{"compound": "LaCuAu2", "space_group": "Cmcm", "method": "PET-OMat-S (machine-learned potential)", "Voigt–Reuss–Hill shear modulus [GPa]": 23.46, "aggregate Young's modulus Y (VRH) [GPa]": 64.05, "highest zone-center phonon frequency of the computed cell [1/cm]": 153.7, "formation energy referenced to the P63/mmc phases of LaAu3 and LaCu3 [meV atom⁻¹]": -29.93, "ν (Hill average)": 0.365, "polycrystalline longitudinal sound velocity [km/s]": 3.116}
{"compound": "RbLaTl2Br6", "space_group": "R3, No. 146", "method": "DFT-PBEsol", "Voigt–Reuss–Hill shear modulus [GPa]": 2.96, "aggregate Young's modulus Y (VRH) [GPa]": 8.26, "c11 [GPa]": 20.98, "c12 [GPa]": 16.37}
{"compound": "ordered Ta0.25Nb0.75Ir2", "space_group": "P1, No. 1", "method": "PET-OMat-S (machine-learned potential)", "Voigt–Reuss–Hill shear modulus [GPa]": 142.5, "aggregate Young's modulus Y (VRH) [GPa]": 364.8, "highest zone-center phonon frequency of the computed cell [1/cm]": 229.3, "formation energy referenced to the C2/m phases of TaIr2 and NbIr2 [meV atom⁻¹]": -0.248, "ν (Hill average)": 0.280, "polycrystalline longitudinal sound velocity [km/s]": 5.131}
{"compound": "Ta3Pt4", "space_group": "I4/mmm", "method": "PET-OMAD-S (machine-learned potential)", "Voigt–Reuss–Hill shear modulus [GPa]": 72.31, "aggregate Young's modulus Y (VRH) [GPa]": 197.6, "c11 [GPa]": 298.8, "c12 [GPa]": 278.3, "c13 [GPa]": 164.0, "c33 [GPa]": 403.7}
{"compound": "In3GaPSb3", "space_group": "Cm", "method": "SevenNet-l3i5 (machine-learned potential)", "Voigt–Reuss–Hill shear modulus [GPa]": 18.05, "aggregate Young's modulus Y (VRH) [GPa]": 47.49, "ν (Hill average)": 0.316, "empirically predicted hardness H_V [GPa]": 2.725, "polycrystalline longitudinal sound velocity [km/s]": 3.571, "transverse elastic wave velocity in the polycrystal [km/s]": 1.854}
{"compound": "HgZn5Se2Te4", "space_group": "P3, No. 143", "method": "MACE-MPA-0+D3(BJ) (machine-learned potential)", "Voigt–Reuss–Hill shear modulus [GPa]": 18.64, "aggregate Young's modulus Y (VRH) [GPa]": 49.90, "c11 [GPa]": 77.14, "c12 [GPa]": 43.21, "c13 [GPa]": 31.31, "c33 [GPa]": 97.88}
{"compound": "Mg7CdSi4", "space_group": "P-43m", "method": "PET-OMAD-S (machine-learned potential)", "Voigt–Reuss–Hill shear modulus [GPa]": 38.11, "aggregate Young's modulus Y (VRH) [GPa]": 92.34, "highest zone-center phonon frequency of the computed cell [1/cm]": 310.9, "formation energy referenced to the Fm-3m phases of Mg2Si and Cd2Si [meV atom⁻¹]": -6.691, "ν (Hill average)": 0.211, "polycrystalline longitudinal sound velocity [km/s]": 6.331}
{"compound": "La3Fe2B2N3", "space_group": "I4/mmm, No. 139", "method": "PET-OMat-S (machine-learned potential)", "Voigt–Reuss–Hill shear modulus [GPa]": 65.93, "aggregate Young's modulus Y (VRH) [GPa]": 170.0, "c11 [GPa]": 220.9, "c12 [GPa]": 132.3, "c13 [GPa]": 75.95, "c33 [GPa]": 210.2}
{"compound": "SbSeBr", "space_group": "P3m1, No. 156", "method": "r²SCAN+D3(BJ)", "Voigt–Reuss–Hill shear modulus [GPa]": 13.17, "aggregate Young's modulus Y (VRH) [GPa]": 33.44, "c11 [GPa]": 62.74, "c12 [GPa]": 21.23, "c13 [GPa]": 11.09, "c33 [GPa]": 27.13}
{"compound": "Co4GaSe8", "space_group": "F-43m, No. 216", "method": "PET-OMat-S (machine-learned potential)", "Voigt–Reuss–Hill shear modulus [GPa]": 28.67, "aggregate Young's modulus Y (VRH) [GPa]": 74.21, "c11 [GPa]": 91.17, "c12 [GPa]": 44.51, "c44 [GPa]": 32.91, "ν (Hill average)": 0.294}
{"compound": "Co4CuGa5", "space_group": "P4/mmm, No. 123", "method": "PET-OMat-S (machine-learned potential)", "Voigt–Reuss–Hill shear modulus [GPa]": 53.35, "aggregate Young's modulus Y (VRH) [GPa]": 143.0, "c11 [GPa]": 194.9, "c12 [GPa]": 121.8, "c13 [GPa]": 132.7, "c33 [GPa]": 176.3}
{"compound": "ordered Sn0.2Ge0.8", "space_group": "I41/a, No. 88", "method": "SevenNet-l3i5 (machine-learned potential)", "Voigt–Reuss–Hill shear modulus [GPa]": 20.17, "aggregate Young's modulus Y (VRH) [GPa]": 53.93, "c11 [GPa]": 81.06, "c12 [GPa]": 41.02, "c13 [GPa]": 42.80, "c33 [GPa]": 80.15}
{"compound": "GeBiTe3", "space_group": "P-31m, No. 162", "method": "rev-vdW-DF2", "Voigt–Reuss–Hill shear modulus [GPa]": 12.68, "aggregate Young's modulus Y (VRH) [GPa]": 31.96, "c11 [GPa]": 56.44, "c12 [GPa]": 17.98, "c13 [GPa]": 12.24, "c33 [GPa]": 23.22}
{"compound": "CuCoS2", "space_group": "R-3m", "method": "DFT-PBEsol", "Voigt–Reuss–Hill shear modulus [GPa]": 36.51, "aggregate Young's modulus Y (VRH) [GPa]": 99.24, "c11 [GPa]": 167.6, "c12 [GPa]": 58.89, "c13 [GPa]": 81.87}
{"compound": "TiSi2C3", "space_group": "Imm2, No. 44", "method": "DFT-PBEsol", "Voigt–Reuss–Hill shear modulus [GPa]": 83.55, "aggregate Young's modulus Y (VRH) [GPa]": 220.0, "ν (Hill average)": 0.316, "polycrystalline longitudinal sound velocity [km/s]": 9.472, "transverse elastic wave velocity in the polycrystal [km/s]": 4.909}
{"compound": "CsK2Cr3Te6", "space_group": "C2/m, No. 12", "method": "MACE-MPA-0 (machine-learned potential)", "Voigt–Reuss–Hill shear modulus [GPa]": 19.04, "aggregate Young's modulus Y (VRH) [GPa]": 47.54, "highest zone-center phonon frequency of the computed cell [1/cm]": 221.3, "formation energy referenced to the R-3m phases of CsCrTe2 and KCrTe2 [meV atom⁻¹]": 8.340, "ν (Hill average)": 0.248, "polycrystalline longitudinal sound velocity [km/s]": 3.380}
{"compound": "PtBiAs", "space_group": "P213, No. 198", "method": "SevenNet-l3i5 (machine-learned potential)", "Voigt–Reuss–Hill shear modulus [GPa]": 22.09, "aggregate Young's modulus Y (VRH) [GPa]": 61.52, "c11 [GPa]": 127.7, "c12 [GPa]": 79.19, "c44 [GPa]": 20.74, "highest zone-center phonon frequency of the computed cell [1/cm]": 177.1}
{"compound": "CaO3", "space_group": "Aea2, No. 41", "method": "MACE-MPA-0 (machine-learned potential)", "Voigt–Reuss–Hill shear modulus [GPa]": 30.29, "aggregate Young's modulus Y (VRH) [GPa]": 80.69, "ν (Hill average)": 0.332, "polycrystalline longitudinal sound velocity [km/s]": 6.425, "transverse elastic wave velocity in the polycrystal [km/s]": 3.223, "Θ_D (elastic) [K]": 463.3}
{"compound": "Ca3Hg2As2P2", "space_group": "Cm, No. 8", "method": "PET-OMAD-S (machine-learned potential)", "Voigt–Reuss–Hill shear modulus [GPa]": 29.26, "aggregate Young's modulus Y (VRH) [GPa]": 73.85, "highest zone-center phonon frequency of the computed cell [1/cm]": 316.7, "formation energy referenced to the C2/m phases of Ca3Hg2As4 and Ca3Hg2P4 [meV atom⁻¹]": 7.310, "ν (Hill average)": 0.262, "polycrystalline longitudinal sound velocity [km/s]": 3.860}
{"compound": "Sc4TiAs5", "space_group": "I4/m, No. 87", "method": "PET-OMat-S (machine-learned potential)", "Voigt–Reuss–Hill shear modulus [GPa]": 52.80, "aggregate Young's modulus Y (VRH) [GPa]": 132.5, "c11 [GPa]": 190.3, "c12 [GPa]": 49.24, "c13 [GPa]": 30.68, "c33 [GPa]": 208.1}
{"compound": "Au2Ag3", "space_group": "C2/m, No. 12", "method": "EAM (force field)", "Voigt–Reuss–Hill shear modulus [GPa]": 34.20, "aggregate Young's modulus Y (VRH) [GPa]": 94.25, "ν (Hill average)": 0.378, "polycrystalline longitudinal sound velocity [km/s]": 3.504, "transverse elastic wave velocity in the polycrystal [km/s]": 1.551, "Θ_D (elastic) [K]": 203.6}
{"compound": "AuSnAs", "space_group": "P3m1", "method": "SevenNet-0 (machine-learned potential)", "Voigt–Reuss–Hill shear modulus [GPa]": 11.61, "aggregate Young's modulus Y (VRH) [GPa]": 32.76, "c11 [GPa]": 74.06, "c12 [GPa]": 49.15, "c13 [GPa]": 56.50, "c33 [GPa]": 77.30}
{"compound": "ordered MgTe0.25S0.75", "space_group": "Cm, No. 8", "method": "DFT-r2SCAN", "Voigt–Reuss–Hill shear modulus [GPa]": 18.32, "aggregate Young's modulus Y (VRH) [GPa]": 49.21, "formation energy referenced to the P63mc phases of MgTe and MgS [meV atom⁻¹]": 50.89, "ν (Hill average)": 0.343, "polycrystalline longitudinal sound velocity [km/s]": 5.373, "transverse elastic wave velocity in the polycrystal [km/s]": 2.624}
{"compound": "Ba2AgZn3Sb4", "space_group": "P-4m2, No. 115", "method": "DFT-HSE06", "Voigt–Reuss–Hill shear modulus [GPa]": 18.39, "aggregate Young's modulus Y (VRH) [GPa]": 49.01, "c11 [GPa]": 74.82, "c12 [GPa]": 42.13, "c13 [GPa]": 30.62, "c33 [GPa]": 82.24}